{"formula": "Cmc21 MoP2(010) on R-3m BaTiF6(11-20)", "xc": "r²SCAN+rVV10 with HSE06 band edges", "remark": "this method failed a lab check: a barrier's change between two metals on one substrate", "Schottky barrier Φ_n [eV]": 0.943, "Schottky barrier Φ_p [eV]": 5.69}
{"formula": "P4/mmm Ba2Nb5O9(001) on R-3c IrF3(10-11)", "xc": "r²SCAN+rVV10 with HSE06 band edges", "remark": "this method failed a lab check: a barrier's change between two metals on one substrate", "Schottky barrier Φ_n [eV]": 1.73, "Schottky barrier Φ_p [eV]": 1.50}